monoclinic ZrTi₃N₃ (Cm)
functional: PBEsol
formation energy per atom: -1.7 eV per atom

rhombohedral Sn₂SbTe (R3̄m)
functional: r²SCAN
cell volume per atom: 30 Å3/atom

cubic PbIn₈O₈ (Fm3̄m)
functional: r2SCAN, from the optical spectrum
free-carrier plasma frequency ωp: 2.74 eV

anti-Ruddlesden-Popper Na₄OI₂
functional: r²SCAN
optical dielectric constant calculated with r2SCAN: 3.24